DFT results

- orthorhombic Mo3Nb4Ru (Pmmm, no. 47), +2% biaxial strain in the (001) plane: revTPSS electronic DOS in a window of about ±0.2 eV centered on the Fermi energy 0.614 states/eV per atom
- TaZnTl2 (P4/mmm): LDA electronic DOS in a window of about ±0.2 eV centered on the Fermi energy 0.659 states/eV per atom, average electron speed at the Fermi level 4.801 10⁵ m/s
- tetragonal AuCuGe2Sr (I-4m2, no. 119): PBEsol electronic DOS in a window of about ±0.2 eV centered on the Fermi energy 0.314 states/eV per atom
- tetragonal CaSb2Sc (I4/mmm, no. 139), +3.6% biaxial strain in the (001) plane, other dimensions held: PBEsol electronic DOS in a window of about ±0.2 eV centered on the Fermi energy 0.724 states/eV per atom, ΔE vs. the undeformed cell 21.28 meV per atom, average in-plane stress (tensile positive) 3.246 GPa
- orthorhombic NiPtTi2 (Pmm2, no. 25), at 2 GPa: HSE06 electronic DOS in a window of about ±0.2 eV centered on the Fermi energy 0.574 states/eV per atom, average electron speed at the Fermi level 3.525 10⁵ m/s
- Mn2NiAl3 (P4/mmm): rSCAN electronic DOS in a window of about ±0.2 eV centered on the Fermi energy 0.440 states/eV per atom, spin polarization P close to the Fermi level -12.39 %, max. atomic spin moment ms 2.884 μB
- rhombohedral HfTe6VZr (R3, no. 146): vdW-DF electronic DOS in a window of about ±0.2 eV centered on the Fermi energy 0.500 states/eV per atom, spin polarization P close to the Fermi level 64.56 %, max. atomic spin moment ms 1.742 μB
- cubic Cu7Fe (Fm-3m, no. 225): PBEsol (remark: not the ground state) electronic DOS in a window of about ±0.2 eV centered on the Fermi energy 0.895 states/eV per atom, spin polarization P close to the Fermi level -70.36 %, polycrystalline shear modulus in the Voigt-Reuss-Hill approximation 58.79 GPa, Young's modulus (Voigt–Reuss–Hill average) 157.4 GPa, second-order elastic constant C11 205.8 GPa, second-order elastic constant C12 140.9 GPa
- trigonal NbPtSe2Te2 (P-3m1, no. 164): HSE06 electronic DOS in a window of about ±0.2 eV centered on the Fermi energy 0.297 states/eV per atom
- rhombohedral MoNb2TaW4 (R-3m, no. 166): HSE12s electronic DOS in a window of about ±0.2 eV centered on the Fermi energy 0.476 states/eV per atom
- tetragonal PbSe5Zn4 (I4/mmm, no. 139): LDA electronic DOS in a window of about ±0.2 eV centered on the Fermi energy 0.190 states/eV per atom
- tetragonal AuFeMnPd (I-4m2, no. 119): LDA electronic DOS in a window of about ±0.2 eV centered on the Fermi energy 1.049 states/eV per atom, average electron speed at the Fermi level 2.045 10⁵ m/s, spin polarization P close to the Fermi level 57.95 %, max. atomic spin moment ms 3.348 μB
- LaNb2Si2C (P4/mmm): vdW-DF-cx electronic DOS in a window of about ±0.2 eV centered on the Fermi energy 0.531 states/eV per atom
- PdTe5 (C2/m), +2% biaxial strain in the (001) plane, other dimensions held: HSE06 electronic DOS in a window of about ±0.2 eV centered on the Fermi energy 0.071 states/eV per atom
- monoclinic Ca3CuPt (P21/m, no. 11): PBEsol electronic DOS in a window of about ±0.2 eV centered on the Fermi energy 0.433 states/eV per atom
- tetragonal CuIn5 (P4/mmm, no. 123), -4.5% biaxial strain in the (100) plane: PBEsol electronic DOS in a window of about ±0.2 eV centered on the Fermi energy 0.408 states/eV per atom, average in-plane stress (tensile positive) -2.763 GPa